DFT results

Zn2Mg5O7 (I4/mmm) was studied in PBE, where its lattice constant a equals 3.025 Å and its lattice constant c equals 29.89 Å.